- Mg3CdHg2S6 (C2/m): DFT-PBEsol mean distance from Hg to its 2 nearest neighbours 2.307 Å, mean distance from Cd to its 2 nearest neighbours 2.306 Å
- GaHgCdCsSe₄ (C2, no. 5): DFT (r2SCAN) mean distance from Hg to its 2 nearest neighbours 2.490 Å, mean distance from Cd to its 2 nearest neighbours 2.505 Å